Calculated properties

HSE06 run on CaLiSn (I4/mmm) finished: computed band gap = 0.00 eV
LDA (VWN) run on Nb2WAl (Fm-3m) finished: computed band gap = 0.00 eV
HSE06 run on CaYCuSi (F-43m) finished: elastic constant C44 = 45.06 GPa, Poisson's ratio (Hill average) = 0.232, longitudinal speed of sound in a polycrystal = 5.261 km/s, transverse speed of sound in a polycrystal = 3.110 km/s, elastic Debye temperature = 367.3 K
PBEsol run on Cu3P (P6322) finished: formation energy = 0.13 eV per atom; vs measured: Cu3P (P63cm): formation enthalpy -152.3 kJ/mol (298 K)
PBEsol run on In6AsSb5 (P3m1) finished: lowest optical phonon at the zone centre (negative if imaginary) = 22.18 cm⁻¹, mean lattice thermal conductivity at 300 K = 8.862 W/(m K), lattice thermal conductivity across the c axis at 300 K = 9.425 W/(m K), mean lattice thermal conductivity at 300 K with a single isotope of each element = 8.896 W/(m K)
HSE12s run on Ti2PdAu (Fm-3m) (remark: without LO-TO splitting) finished: highest zone-center phonon = 212 cm⁻¹
TM run on Y2SiSe (P4/mmm) finished: computed band gap = 0.00 eV
PBEsol run on Ba4SrN2S2 (C2/m) finished: electron effective mass = 0.32 electron masses